First-principles data

Task: estimate the r²SCAN+rVV10 result for BaGe<sub>2</sub>Se<sub>5</sub> (Fd-3m).
Answer: average volume per atom 29.9 Å³ per atom